When Cu3AuIn8 (Pm-3m) is calculated with rMS-RPBEl (remark: doubtful), the ΔH$_{mix}$ relative to AuIn$_2$ (Fm$\bar{3}$m) and CuIn$_2$ (Fm$\bar{3}$m) is -1.173 meV atom⁻¹.